Computed values

FeSn2 in Fmmm, +1% uniaxial strain along [001]; DFT-PBEsol; magnetic moment per atom: 0.0 Bohr magnetons per atom
MnFeNi in Cm; vdW-DF; magnetic moment per atom: 0.0 Bohr magnetons per atom
MoTiMn<sub>2</sub>O<sub>7</sub> in Cm, No. 8; PBE+U; magnetic moment per atom: 0.9 Bohr magnetons per atom
Cd$_3$Pr in R$\bar{3}$m, rhombohedral, (0001)-plane biaxial strain: -1%; DFT-PBE; magnetic moment per atom: 0.0 Bohr magnetons per atom
ordered CuMnAs$_{0.5}$Sb$_{0.5}$ in P4mm, tetragonal, -2.4% uniaxial deformation along [001]; DFT (LDA) (remark: not the ground state); magnetic moment per atom: 1.3 Bohr magnetons per atom
CdCl2-type NiCl2 in R-3m, at 3 GPa; DFT (LDA); magnetic moment per atom: 0.7 Bohr magnetons per atom
Sr2MnSi2O8 in P4bm; PBE+U; magnetic moment per atom: 0.2 Bohr magnetons per atom
CrMn$_3$Ge$_4$ in R3, rhombohedral, -3.6% uniaxial deformation along [0001]; DFT-PBE; magnetic moment per atom: 0.8 Bohr magnetons per atom